With r2SCAN+rVV10, we obtain for the reaction C6H15OSi* + H* → C6H16OSi at a full inhibitor layer of butyl(dimethylamino)dimethylsilane (bound by SiMe2(nBu)(NMe2) + H* → SiC6H15* + C2H7N; 2.1 per nm²) on amorphous SiO2 with 4.1 OH per nm² (1.45 nm² cell) (remark: an unconfirmed saddle; one patch of a glass that a learned potential made; the saddle covers only part of the step; the slab has a lower form) a H-O distance at the transition state (a bond that the reaction forms) of 0.96 Å, a O-Si distance at the transition state (a bond that the reaction forms) of 1.69 Å, a O-H distance at the transition state (a bond that the reaction breaks) of 2.14 Å, a O-Si distance at the transition state (a bond that the reaction breaks) of 2.66 Å and a lower bound on the transition state's imaginary frequency of 45 cm-1.
Calculations on an m-Hf0.5Zr0.5O2 (011) slab in vacuum (P21/c, 8 cation layers) (Hf and Zr planes interleaved one by one, +1.5% applied biaxial strain, both faces bare) with r2SCAN+rVV10 (remark: not checked against measurements) yield a mean bond length of O bound to 2 cations (at the face with the higher vacuum level) of 1.97 Å, a mean Bader charge of O bound to 2 cations (at the face with the higher vacuum level) of -1.21 e, a mean bond length of O bound to 3 cations (at the face with the higher vacuum level) of 2.13 Å and a mean Bader charge of O bound to 3 cations (at the face with the higher vacuum level) of -1.33 e.
With r2SCAN on HSE06 geometries, we obtain for C_Si in β-trisilicon tetranitride (charge +1, spin 1/2, about Cs symmetry, nucleus: Si with 4 N at 1.73 Å, 1.73 Å from the atom with the most spin) (remark: the isotropic part lacks core polarization) an isotropic ²⁹Si hyperfine coupling a of 32.2 MHz and an axial ²⁹Si hyperfine coupling b (A∥ = a + 2b) of 0.42 MHz.
Calculations on SiC (polytype 4H, P63mc) with 7.6×10²⁰ cm⁻³ of Al impurities at 1.56% occupancy of the C sublattice (periodic neutral impurity centers of 3m symmetry, hexagonal site with a first shell of 4 Si, pristine r2SCAN lattice vectors, non-SOC calculation) with HSE06 on r2SCAN geometries (remark: not checked against measurements; another form is close in energy, and other methods may prefer it) yield a shift on doping of the lowest level into which the valence band edge splits (majority spin) of -0.132 eV, a spectral weight of the lowest level into which the valence band edge splits (majority spin) of 81 %, a shift on doping of the second-lowest level into which the valence band edge splits (majority spin) of 1.099 eV and a spectral weight of the second-lowest level into which the valence band edge splits (majority spin) of 14 %.
With HSE06 (partly with r2SCAN force constants) + T-matrix and Boltzmann transport, we obtain for B_Be in wurtzite beryllium monoxide in P63mc, #186 (off-site B, q = -1, direction-averaged, carrier scattering not included) (remark: the same calculation in r2SCAN missed its lab check on dopants that give free carriers; the defect's scattering is probably a little low) a threshold defect concentration (lowering the lattice thermal conductivity at 300 K by 10%) of 5e+18 cm⁻³ and a threshold defect concentration (lowering the lattice thermal conductivity at 300 K by 50%) of 5.5e+19 cm⁻³.
Calculations on the gas-phase dissociative ionization e⁻ + C6F12O → i-C3F7 + CF3CF2CO⁺ + 2 e⁻ (parent molecule: perfluoro(2-methyl-3-pentanone)) with ωB97M-V//ωB97X-D3(BJ) yield a thermochemical threshold energy at 0 K of 11.76 eV.
Calculations on MoCl4 + SiCl2 → Mo(SiCl3)Cl3 (insertion, gas phase) with r2SCAN-D4//ωB97X-D3(BJ) (remark: the same calculation in ωB97M-V missed its lab check on transition metals' reaction enthalpies) yield a reaction enthalpy at 298 K of -168.6 kJ/mol.
Calculations on the dissociation of adsorbed CH2CH into adsorbed CH2C and H on Ru(10-15) with RPBE//rev-vdW-DF2 (remark: not checked against measurements) yield a reaction energy (each species adsorbed separately) of -0.67 eV.
With RPBE//rev-vdW-DF2, we obtain for SiH3SiHSiH3 on Cl-covered, Si-terminated TiSi2(111) (C54 phase, Cl coverage 10.3 nm⁻²) (A = 1.36 nm²) (remark: the same calculation in rev-vdW-DF2 missed its lab check on clean surfaces; the surface itself rearranges; the layer rearranges into a higher form than its reference, and a lower one may exist; an adsorbed state may be short-lived; the layer has a lower arrangement that the search missed; may include a further rebuilding of the surface) a formation energy (against SiH4(g) and H2(g)) of 1.36 eV and a change in adsorption energy from the clean surface (positive if weaker) of 1.10 eV.
With r2SCAN-D4/SMD//B3LYP-D4, we obtain for W–O bond cleavage in WO2(OH)-OWO2OH (a cluster model of WO3) by OH⁻ in aqueous solution (extra explicit H2O: 6, etchant: 1 mol/L, reaction type: hydrolysis) (remark: this method missed its lab check; the change with temperature is unreliable; the metal has fewer neighbors than in many solids, so may react far more easily than its film; the metal may hold too few waters; ωB97M-V's barriers on metals are below measured ones; forms with a further bridge, which can be much lower, were left out) a log10 of the Eyring rate per bond in s⁻¹ (80 °C, 1 mol/L of etchant) of 10.6.
With r2SCAN+rVV10//rev-vdW-DF2, we obtain for metal–ligand bond cleavage on Rh(211) (Rh(cyclo[C(CH2)CHCHCHCH])(chd)* → Rh(chd)* + cyclo[C(CH2)CHCHCHCH]*) (chd: 1,3-cyclohexadiene) (remark: this method puts whole depositions too far uphill; a bond is so stretched that an adsorbate may be little more than its pieces; the slab's lower magnetic state isn't used) a reaction energy (each species adsorbed separately) of -0.71 eV.
Calculations on the reaction EtCpH* → (EtCp)* + H* on Al/Ni-terminated NiAl(110) (EtCpH: 1-ethylcyclopentadiene) with r2SCAN+rVV10//rev-vdW-DF2 (remark: the same calculation in rev-vdW-DF2 missed its lab check) yield an activation barrier from the adsorbed reactant of 0.58 eV and an energy of the transition state relative to the gas-phase reactant of -0.34 eV.
Calculations on hexafluorobutadiene adsorbed on TiN(111), with a full layer of O in the places of the next N (intact molecule, surface coverage 1.08 nm^-2) with r2SCAN+rVV10 (remark: an idealized termination) yield a shortest nonbonded distance from adsorbate C to surface Ti of 3.66 Å.
With LAK on r2SCAN geometries, we obtain for a Ga atom (bonded to 4 O at 1.79 to 1.89 Å) in amorphous phase of In-Ga-Zn-O with 1:3:6 cation stoichiometry (pristine, quenched model 2) (remark: such values missed their lab check; a learned potential made the glass) a quadrupole coupling C_Q of ⁷¹Ga of 20.2 MHz.
Calculations on O* on Al-terminated Al3Ta(110) (* = surface-bound atom) with RPBE//rev-vdW-DF2 (remark: the same calculation in rev-vdW-DF2 missed its lab check) yield a formation energy (against H2O(g) and H2(g)) of -1.12 eV.
Calculations on the gas-phase reaction BH2I → BH2 + I with r2SCAN-D4//PBE0-D3(BJ) (remark: not checked against measurements) yield a bond dissociation enthalpy at 298 K of 351.0 kJ/mol.
With harmonic transition-state theory on optB88-vdW//rev-vdW-DF2, we obtain for the reaction Al(acac)(CH3)2* → Al(acac)(CH3)* + CH3* on Al/Ir-terminated IrAl(110) (acac: acetylacetonate) (remark: the same calculation in rev-vdW-DF2 missed its lab check on barriers; a bond is so stretched that an adsorbate may be little more than its pieces) a log10 of the forward rate constant in s⁻¹ (200 °C) of 10.9, a log10 of the forward rate constant in s⁻¹ (300 °C) of 11.3 and a log10 of the forward rate constant in s⁻¹ (400 °C) of 11.6.
Calculations on CH2CC on Mo(321) with rev-vdW-DF2 yield a shortest bond from adsorbate C to surface Mo of 2.07 Å, a longest C-C bond length within the adsorbate of 1.43 Å and a C-H bond length within the adsorbate of 1.10 Å.
With HSE06 (relaxed in HSE06), we obtain for interstitial oxygen in amorphous InGaZnO4 (site forming a peroxide in charge state 0, one O bonded to Ga (1.91 Å) and In (2.63 Å), the other to two In (2.17 and 2.24 Å), Fermi level at the CBM, relative to ½O2) (remark: a learned potential made the glass; not checked against measurements, and a related check on crystals missed; one site in one model; includes a lasting rearrangement of the glass) a formation energy (charge -2) of -1.39 eV.
With r2SCAN+rVV10, we obtain for acetic acid adsorbed on bare rutile SnO2(110) (intact molecule, surface coverage 0.78 nm^-2) (remark: depends on the slab's thickness; at best metastable, as a reacted form is lower in r2SCAN+rVV10) an adsorption energy (negative if bound) of -1.58 eV.
With PBEsol + transition-state theory with r2SCAN vibrations, we obtain for Hf2Si (dihafnium silicide) in I4/mcm, #140 (stoichiometric composition) (remark: the same calculation in r2SCAN missed its lab check on diffusion in compounds; a lower path may exist) a Arrhenius activation energy at 300 °C of the net-transport (not tracer) diffusivity of whole formula units (along c) of 5.83 eV, a log10 of the net-transport (not tracer) diffusivity of whole formula units in cm²/s at 100 °C (along c) of -79.0, a log10 of the net-transport (not tracer) diffusivity of whole formula units in cm²/s at 300 °C (along c) of -51.5 and a log10 of the net-transport (not tracer) diffusivity of whole formula units in cm²/s at 400 °C (along c) of -43.9.
With r2SCAN+rVV10, we obtain for the band of the scissor of BH2 bonded to Si (one mode per cell) at the reacting site after the step BH3(g) → BH2* + H* (at two bonded surface atoms (bare Si and bare Si)) on otherwise hydrogen-covered silicon (110) face (simulation cell of 1.3 nm²) (remark: not checked against measurements; this method's intensities are noisy on Si and Ge, and weak ones by twofold or more; the product may have lower forms) an infrared intensity (per cell, field normal to the surface) of 11 km/mol.
With rev-vdW-DF2, we obtain for Al 5-mer on monolayer hexagonal BN (unreacted on the surface) (remark: the same calculation in r2SCAN+rVV10 missed its lab check) an energy of the heaped or upright form less the flat-lying form of 0.02 eV.
Calculations on Se(NH2)⁺ → Se⁺ + NH2 (gas phase) with ωB97M-V//ωB97X-D3(BJ) (remark: not checked against measurements; spin-contaminated) yield a dissociation energy at 0 K of 3.93 eV.